We ran SevenNet-l3i5 (machine-learned potential) on the (11-20) surface of InAl4AsSb4 [R3m] (6.5 Å film) and found that its specific surface energy is 0.42 J/m^2.

We ran HSE12 on a (001)-oriented surface of orthorhombic CoTi [Cmcm] (6.0 Å slab) (remark: doubtful: it includes the strain energy of another functional's geometry) and found that its specific surface energy is 2.74 J/m^2.

We ran DFT-r2SCAN on a (010)-oriented surface of orthorhombic CdPb₂SSe₂ [Imm2] (8.9 Å slab) and found that its specific surface energy is 0.27 J/m^2.

We ran SevenNet-l3i5 (machine-learned potential) on the (10-10) surface of RuIr2Co2 [P-3m1] (9.2 Å film) and found that its specific surface energy is 2.63 J/m^2.